DFT results

Formula & Case & Theory & Remark & IR intensity gained per cell (single-line equivalent at equal height) [km/mol] \\
\hline
amorphous SiO₂ surface model (OH coverage = 4.1 nm⁻²) & gain peak (mostly the antisymmetric Si-O stretch of O bonded to two Si) in the infrared difference spectrum (after less before, reacting groups only, field normal to the surface, 20 cm-1 line width) of the step O-H* + SiH2I2 → O-SiH2I* + HI, cell covering 1.5 square nanometres & r²SCAN+rVV10 & not checked against measurements; one small patch, and a learned potential made the glass; the product may have lower forms & 130 \\
bare Si(100), with buckled dimers (p(2×2)) & gain peak (mostly the antisymmetric C-H stretch of CH3 bonded to C; the higher in wavenumber of 2 such) in the infrared difference spectrum (after less before, reacting groups only, field normal to the surface, 20 cm-1 line width) of the step Hf(NEtMe)4 → Hf(NEtMe)3* + NEtMe*, 1.2 nm² cell & r²SCAN+rVV10 & not checked against measurements; this method's intensities are noisy on Si and Ge, and weak ones by twofold or more; the product may have lower forms & 25 \\